DFT results

clean wurtzite ZnO(10-10) surface, reaction ZnCl2(DME)* + 2 H* (on O) → Zn vacancy holding 2 H + ZnCl2(DME)(g) (DME = 1,2-dimethoxyethane) at a top Zn atom (originally bonded to 3 O), simulation cell with a 1.34 nm² cross-section parallel to the surface by rev-vdW-DF2//r²SCAN+rVV10 (remark: not checked against measurements; a state may be metastable) => etch product desorption energy 2.74 eV
fluorinated (111) surface of cubic bixbyite In2O3, 3.4 F atoms/nm², reaction In(CH3)* + 2 F* → In vacancy + InF2(CH3)(g) at a top In atom (originally bonded to 3 O and 3 F), simulation cell with a 1.78 nm² cross-section parallel to the surface by rev-vdW-DF2//r²SCAN+rVV10 (remark: not checked against measurements; a state may be metastable) => etch product desorption energy 3.98 eV
(110) MgF2, reaction Mg(CH3)2* → Mg vacancy + Mg(CH3)2(g) at a top Mg atom (originally bonded to 5 F), simulation cell with a 1.58 nm² cross-section parallel to the surface by RPBE//r²SCAN+rVV10 (remark: not checked against measurements) => etch product desorption energy 1.08 eV
fluorine-terminated m-HfO2(-111) with a F surface density of 18.3 nm⁻², reaction Hf(CF3COO)* + 3 F* → Hf vacancy + HfF3(CF3COO)(g) at a top Hf atom (originally bonded to already come out onto the surface, 6.3 Å from its site, and has 6 F), 1.31 nm² cell of a rebuilt version of the surface by ωB97M-V//r²SCAN+rVV10 (remark: not checked against measurements; the surface has many rebuilt forms, and lower ones may exist; the surface is metastable, as it has a lower form) => etch product desorption energy 3.32 eV